| crystal | symmetry | theory | bulk modulus B [GPa] |
|---|---|---|---|
| Al2SiSe | I-42d | DFT (LDA) | 66 |
| Pt4Rh | R-3m | PET-OMAD-S (machine-learned potential) | 269 |
| GeSb2Ti5 | I4/mcm | PET-OMat-S (machine-learned potential) | 115 |
| Ge3N2Sc8Sn | Amm2 | PET-MAD-S 1.6 (machine-learned potential) | 96 |
| CsSbSr | P4/nmm | DFT-HSE06 | 16 |
| BeCdSe2 | I-42d | DFT-PBEsol | 65 |
| LaIrAl | Pnma | DFT-PBEsol | 110 |
| Mg3Se2Te | Cm | DFT-PBEsol | 43 |